Ge(Zr)–F(O) in monoclinic zirconium(IV) oxide [P2_1/c] (charge 0, spin 1/2, on the O site with 3 Zr at a mean 2.09 Å, about C1 symmetry, nucleus: F with 2 Zr at 2.10 to 2.22 Å, part of the defect, 2.48 Å from the atom with the most spin) was studied in r²SCAN on HSE06 geometries (remark: this charge is never the stable one; in a test radical the isotropic part was over 25% off the all-electron value), where its isotropic part of the fluorine-19 hyperfine coupling equals 309 MHz and its ¹⁹F dipolar hyperfine coupling T (A∥ = A_iso + 2T) equals 43.7 MHz.